DFT results

| Formula | Space group | Case | lab value | Functional | Remark | Result |
|---|---|---|---|---|---|---|
| H4MgCdO4 | - | 2D form, in-plane ε_xx = ε_yy = +2% | - | DFT (LDA) | - | calculated band gap 2.54 eV |
| zirconium titanium niobium silicide ZrTi2NbSi8 | Pm, No. 6 | +1% [100] uniaxial strain | - | DFT-r2SCAN | - | density of states within about 0.4 eV of the Fermi level 0.330 states/eV per atom; energy relative to the unstrained cell 1.034 meV/atom; uniaxial stress, positive in tension 2.115 GPa |
| platinum germanide Pt2Ge | P63/mmc, No. 194 | pressure: 10 GPa | - | DFT-PBEsol | - | change in volume -5.163 % |
| trigonal Se | P3221, No. 154 | +2% strain along the [0001] axis, no transverse cell relaxation | - | MACE-MPA-0+D3(BJ) (machine-learned potential) | doubtful: it relaxed to a cell whose proportions differ from the given one's by over 8% | energy relative to the unstrained cell 1.747 meV/atom; uniaxial stress, positive in tension 0.970 GPa |
| barium chloride BaCl2 | P-3m1, No. 164 | - | - | PBE+D3(BJ) | - | calculated band gap 5.08 eV |
| MnNa4N2S | P4/mmm, No. 123 | pressure: 1.5 GPa | - | DFT-r2SCAN | - | calculated band gap 0.00 eV |
| cesium gold telluride CsAuTe | Pmma, No. 51 | -2.4% (001) biaxial strain | - | DFT-PBEsol | - | energy relative to the unstrained cell 3.512 meV/atom; mean in-plane stress, positive in tension -0.639 GPa |
| lead silicide PbSi | I-4m2, No. 119 | with the lattice vectors of PbGa | - | DFT-PBE | - | density of states within about 0.2 eV of the Fermi level 0.556 states/eV per atom; mean Fermi velocity 10.66 10⁵ m/s |
| ordered W0.5Mo0.5O2 | Cmmm, No. 65 | +1.5% [010] uniaxial strain | - | RPBE | doubtful: it includes the strain energy of another functional's geometry | energy relative to the unstrained cell -0.091 meV/atom |
| cubic perovskite CaMoO3 | Pm-3m | at 2 GPa | - | DFT (LDA) | doubtful | density of states within about 0.2 eV of the Fermi level 0.325 states/eV per atom |
| In2O3 | P3121 | +1% biaxial strain in the (11-20) plane | unstrained In2O3 (Ia-3): band gap 2.7 eV (300 K, indirect) | PBEsol+D3(BJ) | - | calculated band gap 0.26 eV |
| AlGaNAs | P3m1, No. 156 | - | - | DFT-PBEsol | - | volume 16.1 Å³/atom |
| tantalum tin sulfide Ta3SnS6 | P63/mcm, No. 193 | -2% (0001) biaxial strain | - | DFT-PBE | - | density of states within about 0.4 eV of the Fermi level 0.277 states/eV per atom; energy relative to the unstrained cell 11.33 meV/atom; mean in-plane stress, positive in tension -4.221 GPa |
| yttrium aluminum oxide YAlO3 | R-3, No. 148 | - | - | WC | - | hole mass (harmonic mean over directions) 1.610 m_e |
| HfSiO4 | P-3m1, No. 164 | - | - | DFT-r2SCAN | - | electron effective mass 0.80 m_e |
| TiSi3O8 | C2, No. 5 | - | - | MACE-MPA-0 (machine-learned potential) | - | volume 17.2 Å³/atom |